| compound | system | theory | work function [eV] |
|---|---|---|---|
| CdI2-type iron(II) iodide | two-dimensional (2D) nanosheet, N = 2 layers | r2SCAN+rVV10 | 5.00 |